Simulation summary

[detailed balance with unit sticking on rev-vdW-DF2] ZnI2* on Mo(110) (remark: this method missed its lab check on binding energies; a bond is so stretched that an adsorbate may be little more than its pieces; some starts fell apart, so it may be short-lived): log10 of the desorption rate constant in s⁻¹ (200 °C) = -23.2, log10 of the desorption rate constant in s⁻¹ (300 °C) = -16.4, log10 of the desorption rate constant in s⁻¹ (400 °C) = -11.6
[detailed balance with unit sticking on optB88-vdW//rev-vdW-DF2] Al(Me-amd)(CH3)2 adsorbed on Ru(10-15), Me-amd: N,N'-dimethylacetamidinate (remark: the same calculation in rev-vdW-DF2 missed its lab check on binding energies; some starts fell apart, so it may be short-lived): log10 of the desorption rate constant in s⁻¹ (200 °C) = -9.7, log10 of the desorption rate constant in s⁻¹ (300 °C) = -4.3, log10 of the desorption rate constant in s⁻¹ (400 °C) = -0.5
[detailed balance with unit sticking on r2SCAN+rVV10//rev-vdW-DF2] SiH3F/TiSi2(021) adsorption system (C49 phase, Si outermost layer, axes ordered a < c < b) (remark: the same calculation in rev-vdW-DF2 missed its lab check on binding energies): log10 of the desorption rate constant in s⁻¹ (200 °C) = 12.1, log10 of the desorption rate constant in s⁻¹ (300 °C) = 12.7, log10 of the desorption rate constant in s⁻¹ (400 °C) = 13.0